Simulation summary

B3LYP-D4/C-PCM with no outer waters predicts that [Au(CH₂N₅)₂]⁻(aq) (linear, singlet, ligand bound by 2 ring N; ligand, in any protonation state: 5-aminotetrazolate) has a distance from the most positive H to its bonded N atom of 1.017 Å, a ZPE of 277.9 kJ/mol and an Au coordination number of 2.